Simulation summary

Q: What does r2SCAN+rVV10 give for half-Heusler ScNiBi?
A: The bulk elastic modulus is 103 GPa.

Q: What does DFT (r2SCAN) give for Sr2NiRh (space group P21/m)?
A: The bulk elastic modulus is 43 GPa.

Q: What does r2SCAN+rVV10 give for Ca6ZrO8 (space group Fm-3m)?
A: The bulk elastic modulus is 111 GPa.

Task: estimate the DFT (r2SCAN) result for SrGe3 (space group I4/mmm).
Answer: bulk elastic modulus 50 GPa